a-InGaZnO (In:Ga:Zn = 2:1:1), O atom (bonded to 3 In and 1 Zn; 3.16 Å from the defect) at an O vacancy (charge 0; the missing O was bonded to 1 Ga and 2 Zn; nearest metals Ga at 1.6 Å, Zn at 1.6 Å, Zn at 2.8 Å, Zn at 3.0 Å and Zn at 3.3 Å); r2SCAN meta-GGA (remark: not checked against measurements; a learned potential made the glass; with the core hole its sign may differ); O 1s binding energy shift in the initial-state approximation, relative to the O mean in the pristine film: -0.19 eV; O 1s binding energy shift without final-state effects, relative to the same atom in the absence of the defect: 0.06 eV
amorphous InGaZnO4 of low density (5.24 g/cm³), O atom (neighbours Ga at 1.82 Å (which has 4 O), In at 2.15 Å (6 O), In at 2.18 Å (5 O)), defect-free, quenched sample 4, 1 eV broadening, energy scale calibrated to ZnO's measured peak; r2SCAN with half a core hole (remark: not checked against measurements; a learned potential made the glass); X-ray absorption cross-section σ at O K-edge peak 1 of 3: 1.02 Mb; O K-edge XAS intensity at the top of peak 2 of 3 (as a cross section): 0.99 Mb; O K-edge XANES peak cross-section (peak 3 of 3): 0.60 Mb
gas-phase reaction SiH3(OiPr) → SiH3 + OiPr; a collision-limit estimate on ωB97M(2)//PBE0-D3(BJ) (remark: not checked against measurements); log10 of an upper bound on the high-pressure rate constant in s⁻¹ at 200 °C: -33.4; log10 of an upper bound on the high-pressure rate constant in s⁻¹ at 300 °C: -24.3; log10 of an upper bound on the high-pressure rate constant in s⁻¹ at 400 °C: -18.0
dissociative electron attachment to gas-phase InFI yielding F⁻ and InI; r2SCAN-D4//ωB97X-D3(BJ) (remark: not checked against measurements); thermodynamic threshold energy at 0 K: -0.22 eV
SiF₂(ads) on TaSi₂(10-12) with Si termination; r2SCAN+rVV10//rev-vdW-DF2 (remark: the same calculation in rev-vdW-DF2 missed its lab check); energy of adsorption (negative = exothermic): -2.11 eV; reaction energy to form it from the gases HF, SiH₄ and H₂: -2.96 eV
amorphous In-Ga-O with In:Ga = 1:1, In atom (bonded to 5 O; 2.71 Å from the defect) at interstitial H (charge -1; as H on metal; nearest metals In at 1.9 Å, In at 2.3 Å, In at 2.7 Å, In at 3.2 Å and Ga at 3.4 Å); r2SCAN meta-GGA (remark: such values missed their lab check, which had only other elements; a learned potential made the glass; usually not the lowest form at this charge); quadrupole coupling constant C_Q of ¹¹⁵In: 237 MHz; η_Q: 0.16
gaseous [Al(NMe2)3]2, name: tris(dimethylamido)aluminium dimer; r2SCAN-D4//ωB97X-D3(BJ) (remark: this method's mean absolute error is over its lab check's limit); ionization energy without geometry relaxation: 6.39 eV
wurtzite AlN with O replacing N at the 180° domain wall on (21-30), wall: IDB*, kink spacing: 2½ cells, step: motion of these kinks, biaxial strain normal to polar axis: +4%, defect charge: +1, wall area per defect: 83 Å²; r2SCAN on r2SCAN+rVV10 geometries (remark: not checked against measurements); energy barrier for moving the defect-free domain wall over the same wall area: 0.678 eV
pristine Ru(0001), Cl atom (in Cl3Ti; bonded to Ti, and to 2 Ru of the surface) of the adsorbed product of the step TiCl4 → TiCl3* + Cl*, adsorbate coverage of 0.99 per nm²; RPBE ΔSCF on r2SCAN+rVV10 geometries (remark: its lab check passed, but had no case like this; the product may have lower forms); binding energy E_b of the chlorine 2p3/2 level with respect to the Fermi energy after calibration to one experimental line: 199.15 eV
single Na atom on unsupported pristine trigonal-prismatic (1H) monolayer MoS₂ at 6% equibiaxial tensile strain; rev-vdW-DF2 on r2SCAN+rVV10 geometries (remark: the same calculation in r2SCAN+rVV10 missed its lab check); E_sheet + E_free atom − E_sheet+atom at the most stable site: 2.03 eV; energy at the penetration transition state, referenced to the free atom: 2.35 eV
the gas-phase reaction Ag(nacnac) → Ag + nacnac, nacnac: N,N'-dimethyl-2,4-pentanediiminato; CCSD(T)//PBE0-D3(BJ) (remark: not checked against measurements); bond dissociation energy at 298 K (as an enthalpy): 222.1 kJ mol⁻¹
α-cristobalite SiO₂(101) surface with 4.9 single silanol groups per nm², N atom (in C4H14N3Zr; bonded to 2 H and Zr; accepting an H bond from O) of the adsorbed product of the step O-Zr(NMe2)3* + NH3 → O-Zr(NH2)(NMe2)2* + HNMe2 (earlier: Zr(NMe2)4 binds at O-H and loses NMe2 as HNMe2), adsorbate coverage of 0.61 per nm²; HSE06 ΔSCF on r2SCAN+rVV10 geometries (remark: its lab check passed, but had no case like this; the product may have lower forms); N 1s core-level binding energy (CLBE, from the surface's pre-adsorption vacuum level, aligned to one measured peak): 403.36 eV
monoclinic Ga₂O₃, F interstitial defect; r2SCAN meta-GGA (remark: the spin is unsure; a lower state may be missing; the guest may have taken a host atom's site); number of unpaired spins in charge state +3: 0.0; number of unpaired spins in charge state +2: 1; number of unpaired spins in charge state +1: 0.0; m_loc(F), q = +2, PAW-sphere projection: 0.01 Bohr magnetons
AbC CbA-stacked bilayer PtSe₂ with antiparallel layer orientation, with +2% biaxial strain applied, stacking notation starts at the bottom, capitals mark anions; rev-vdW-DF2 (remark: not checked against measurements; sensitive to the choice of valence shells); energy difference relative to the AbC AcB stacking configuration: 147.02 meV per unit cell; interlayer distance between facing atomic planes: 3.728 Å
adlayer of vtms on Al-terminated θ-CuAl2(001), 1.46 nm² cell, vtms: vinyltrimethylsilane, SiC5H12; optB88-vdW//rev-vdW-DF2 (remark: not checked against measurements); integral adsorption energy per adsorbate at 0.7 nm⁻² (negative if bound): -1.58 eV; integral adsorption energy per adsorbate at 1.4 nm⁻² (negative if bound): -1.66 eV; integral adsorption energy per adsorbate at 2.1 nm⁻² (negative if bound): -1.64 eV; integral adsorption energy per adsorbate at 2.7 nm⁻² (negative if bound): -1.69 eV
an antiparallel bilayer of HfSe2 in AbC AcB stacking, at -2% biaxial strain, sites lettered from the bottom, anions in capitals; DFT-LDA (remark: not checked against measurements; rough, as the gap is nearly or fully closed); valence band edge referenced to the upper vacuum level: -5.282 eV; E_CBM − E_vac (top side): -5.342 eV